r2SCAN+rVV10 predicts that one Y atom on free-standing monolayer h-BN with a six-atom hole (one ring) whose 6 rim atoms each carry one H (remark: this method missed its lab check) has a binding energy (at its deepest site, against the free atom, positive if bound) of 1.03 eV, an energy relative to the free atom (at the transition state for passing through) of -0.44 eV, an energy relative to bulk Y (at its deepest site) of 3.30 eV, an energy relative to bulk Y (at the transition state for passing through) of 3.90 eV, an energy relative to an adatom on the pristine sheet (at its deepest site) of -0.42 eV and an energy relative to an adatom on the pristine sheet (at the transition state for passing through) of 0.18 eV.
r2SCAN+rVV10 predicts that C$_{2}$H$_{4}$ on Si(111) terminated by one CH$_{3}$ group per surface Si atom (molecularly adsorbed at 0.87 per nm²) (remark: at best metastable, as a reacted form is lower in r2SCAN+rVV10) has a shortest nonbonded distance from adsorbate C to surface H of 2.87 Å, a largest change in C-H bond length on adsorption of 0.001 Å and a largest change in C-C bond length on adsorption of 0.000 Å.
r2SCAN with HSE06 band edges gives the point defect Cr$_{Zn}$ in wurtzite ZnO (remark: less sure for a partly filled d or f shell; the host's gap may be too narrow; this method missed its lab check) a transition level above valence band (+2/+1) of 1.78 eV and a transition level below conduction band (+2/+1) of 0.76 eV.
HSE06 on r2SCAN+rVV10 geometries gives cation-codoped polar orthorhombic ZrO$_{2}$ containing Y (6.25% of cation sites) and Nb (6.25% of cation sites) (in-plane lattice fixed to the polar phase's (001) plane at -2% biaxial strain, most stable orientation of this phase, one Zr$_{28}$Y$_{2}$Nb$_{2}$O$_{64}$ special quasirandom structure) (remark: not checked against measurements) a calculated band gap (counting any defect levels) of 4.7 eV.
ωB97M-V//r2SCAN+rVV10 gives the reaction Hf(HCOO)* + 3 F* → Hf vacancy + HfF3(HCOO)(g) at a top Hf atom (originally bonded to 5 F and 1 O) on non-crystalline HfO$_{2}$ with 6.7 F atoms per square nanometre (lateral cell area of 1.19 nm²) (remark: not checked against measurements; one patch of a glass that a learned potential made; the surface is metastable, as it has a lower form) a desorption energy of the etch product of 4.84 eV.
RPBE//r2SCAN+rVV10 predicts that hydroxylated rutile SnO2(110), with 4.7 terminal OH and 4.7 bridging OH per nm², after replacing 9.3 OH per nm² by Cl (lateral cell area of 1.29 nm²) (remark: sensitive to the slab's thickness) has a shift of the vacuum level from the unmodified surface (against the potential deep in the slab) of 1.14 eV.
ωB97M-V//ωB97X-D3(BJ) predicts that an intermediate of the gas-phase insertion ZrCl4 + SiF2 → Zr(SiClF2)Cl3 (singlet, with both the old and the new bonds) (remark: not checked against measurements) has an enthalpy at 298 K relative to the separated reactants of -47.7 kJ/mol.
CCSD(T)//PBE0-D3(BJ) gives the gas-phase reaction Se(tBu)2 → SeH(tBu) + Me2C=CH2 (remark: not checked against measurements) a reaction enthalpy at 298 K of 70.6 kJ/mol.
transition-state theory on r2SCAN+rVV10 predicts that the reaction Ru(dmbd)(CO)3 → Ru(dmbd)(CO)2* + CO* (dissociative adsorption; dmbd = 2,3-dimethylbutadiene) on Ru(0001), with a quarter layer of O in hcp hollows (2×2) (1.01 nm² cell) (remark: this method missed its lab check on barriers) has a log10 of the rate constant of crossing the barrier in s⁻¹ (from the adsorbed state, 100 °C) of 3.0, a log10 of the rate constant of crossing the barrier in s⁻¹ (from the adsorbed state, 200 °C) of 5.3, a log10 of the rate constant of crossing the barrier in s⁻¹ (from the adsorbed state, 300 °C) of 6.7 and a log10 of the rate constant of crossing the barrier in s⁻¹ (from the adsorbed state, 400 °C) of 7.8.
transition-state theory on ωB97M-V//PBE0-D3(BJ) with Lindemann falloff predicts that the gas-phase reaction Al(iPr-amd)I2 → AlHI2 + CH3CH(CH3)NC(CH3)NC(CH3)CH3 (iPr-amd: N,N'-diisopropylacetamidinate) (remark: this method missed its lab check on main-group rates; the saddle lies below the separated products; a bond opens before this saddle, over an unknown barrier) has a log10 of an upper bound on the rate constant in s⁻¹ (300 °C, in 100 Pa of N2) of -8.0.
r2SCAN meta-GGA gives N on O's site with added F near the interface of amorphous Al2O3 on amorphous InGaZnO4 (6.5 Å into the amorphous InGaZnO4 from interface 1) (remark: one site in one model; a metastable level in HSE06; the glass itself may hold the carrier; includes a wider rearrangement of the stack; the same calculation in HSE06 missed its lab check) a transition level above valence band of amorphous InGaZnO4 (+2/+1) of 1.13 eV and a transition level above valence band of amorphous InGaZnO4 (+1/0) of 1.20 eV.
r2SCAN+rVV10 on rescaled r2SCAN geometries gives F trapped at a vacancy of Si in Ni3Si (space group Pm-3m) (F next to 12 Ni, including the vacancy's formation, F taken from F2 gas, removed Si referred to the pure element) (remark: not checked against measurements) a solution energy (without zero-point energy) of 2.55 eV.